First-principles data

formula & symmetry & theory & volume [Å³/atom] \\
\hline
AlInSe2 & I4/mcm & DFT (PBEsol) & 23.8 \\